amorphous InGaZnO₄ with a low mass density of 5.24 g cm⁻³, Ga atom (bonded to 4 O at 1.82 to 1.89 Å) (the lower in coupling of 2 such), defect-free quenched configuration #4 / r2SCAN with semicore states (remark: such values missed their lab check; a learned potential made the glass) / quadrupole coupling C_Q of ⁷¹Ga 13.4 MHz
shorted capacitor of monoclinic (P21/c) Hf0.5Zr0.5O2 (001) between Ti-ended TiN(111) electrodes, 8 cation planes thick, ordered alloy, clamped to the polar phase's lattice, twofold axis a along the polar phase's long axis, rock-salt TiN strained to fit the film, abrupt single-domain model, at the wider of its two interfaces / r2SCAN+rVV10 (remark: not checked against measurements; the film reconstructed here) / areal density of contacts from the film's O to the electrode's Ti 22.7 per nm² / shortest length of contacts from the film's O to the electrode's Ti 1.99 Å / mean length of contacts from the film's O to the electrode's Ti 2.15 Å / areal density of contacts from the film's Hf to the electrode's Ti 12.6 per nm² / shortest length of contacts from the film's Hf to the electrode's Ti 2.95 Å / mean length of contacts from the film's Hf to the electrode's Ti 3.25 Å
Si-O hydrolysis aided by F⁻ (aqueous, SiO₂ modeled as the cluster SiF₃-OSiH₃), 3 extra explicit H2O, [etchant] = 1 M, associative pathway / LC-ωPBE-D3(BJ)/SMD//B3LYP-D4 (remark: this method missed its lab check; in ωB97M-V/SMD it lies below a neighboring minimum, so is no barrier from that side) / Gibbs energy of the third transition state relative to the separated reactants (2 H transfers, 25 °C) 1.2 kJ/mol / Gibbs energy of the fifth transition state relative to the separated reactants (3 H transfers, 25 °C) 18.4 kJ/mol
amorphous Al₂O₃ surface bearing 7.2 OH groups per nm², inhibitor layer of octylphosphonic acid (bound by OctPO3H2 → OctPO3H2*), 1.11 nm² of surface per supercell / r2SCAN+rVV10 (remark: this method missed its lab check on layers' densities and losses; one patch of a glass that a learned potential made; some protons have moved; the slab has a lower form) / reaction energy per added molecule (from 0 to 0.9 per nm²) -2.69 eV / reaction energy per added molecule (from 0.9 to 1.8 per nm²) -2.52 eV / reaction energy per added molecule (from 1.8 to 2.7 per nm²) -1.91 eV / reaction energy per added molecule (from 2.7 to 3.6 per nm²) -2.55 eV / reaction energy per added molecule (from 3.6 to 4.5 per nm²) -1.93 eV / reaction energy per added molecule (from 4.5 to 5.4 per nm²) -0.64 eV
the reaction Pt(acac)2(g) + SiH3CH3(g) → PtSi(s) + 2 CH3C(O)CHCCH2(g) + HCHO(g) + 2 H2(g) + H2O(g), acac: acetylacetonate / CCSD(T) with measured sublimation enthalpies and rev-vdW-DF2's formation energy of the solid / reaction enthalpy at 298 K 2.04 eV
gaseous Rh(allyl)2, name: bis(allyl)rhodium / ωB97X-D3(BJ) / zero-point energy 3.875 eV
gas-phase reaction InMe2(OH) → InMe2 + OH / ωB97M(2)//PBE0-D3(BJ) (remark: not checked against measurements) / bond dissociation enthalpy at 298 K 396.4 kJ/mol
bare m-HfO₂(1̄11) surface, ordered monolayer of the carboxylic acid C12H24O2 (R-COOH → RCOO* + H*, R = undecyl, H* on a surface anion), 4.58 molecules/nm², 2 per cell / r2SCAN+rVV10 on rev-vdW-DF2 geometries (remark: this kind of calculation missed its lab check; such changes were mostly too negative) / change in work function on coating (the step in the vacuum level, with no band bending) -1.41 eV
α-PbO2-type TiO2 with 1 Be for Ti and 2 F for O in 8 formula units, lowest arrangement found, stress-free / HSE06 on r2SCAN+rVV10 geometries (remark: the same calculation in r2SCAN+rVV10 missed its lab check; the α-PbO2-type cell is partly reconstructed; these methods wrongly put other TiO2 phases below rutile; the α-PbO2-type cell's phonons weren't tested) / energy relative to the rutile phase -2.7 meV per formula unit
film of Hf₀.₅Zr₀.₅O₂ on SiO₂-covered Si(001), mean line of the regular Si atoms inside the amorphous SiO2 on the channel's lower face in a stack / PBEsol ΔSCF on HSE06 geometries (remark: one small model of the interface; includes this model's interface dipole) / core-level Si 2p binding energy (from the valence band maximum of Si, calibrated to one measured line) 103.19 eV
gas-phase dissociative electron attachment e⁻ + Mo(NtBu)F → MoF + NtBu⁻ / B2GP-PLYP-D3(BJ)//ωB97X-D3(BJ) (remark: not checked against measurements) / thermochemical threshold energy at 0 K 4.89 eV
glassy HfAl₂O₅, one H2O molecule, closest guest–host pair H···O at 1.45 Å, in one cell's bottleneck centred 1.72 Å from the nearest atom of the glass without the guest / r2SCAN+rVV10 (remark: not checked against measurements; a learned potential made the glass; bonds of the glass change; for the intact gas, which may also react with the glass; the gas reacts beyond the saddle) / barrier to permeation (highest point of the easiest path through the glass, relative to the free gas) 1.95 eV / barrier to diffusion (highest point of the easiest path through the glass, relative to the lowest site) 3.00 eV / zero-point correction to the barrier to permeation 0.12 eV